DFT results

Formula, Space group, Theory, Remark, Static k value
cubic TiSi3C4, P-43m, GGA-PBEsol, -, 15.5
rhombohedral NbTaLiNaO6, R3, GGA-PBE, -, 19.3
BaPbTi2O6, R3m, GGA-PBE, -, 104.6
orthorhombic ScGaAl2N4 (scandium gallium aluminum nitride), Pmm2, GGA-PBEsol, -, 46.0
monoclinic ordered Mg0.5Cd0.5S, Cm, r²SCAN, -, 7.5
hexagonal HfSiC2, P6_3mc, GGA-PBEsol, doubtful, 18.8
cubic Co4Ti4Sb3As, P-43m, GGA-PBE, doubtful, 31.8
monoclinic ordered In0.25Ga0.75S, Pm, GGA-PBEsol, -, 14.8
InAl4Sb5, R3m, GGA-PBE, doubtful, 16.1
monoclinic Sn2SiGeO8, Pm, GGA-PBE, doubtful, 14.8
tetragonal CdAlInTe4 (cadmium aluminum indium telluride), I-4, GGA-PBE, doubtful, 12.1
NaMgF3, Cmcm, GGA-PBEsol, -, 6.3